When Mg₃CdZn₂O₆ (space group P3m1) is calculated with HSE06@PBE, the calculated energy gap is 2.2 eV.
We ran LDA on NbMoN2 (space group P-3m1) (at 15 GPa) and found that its atomic volume is 10 Å3/atom.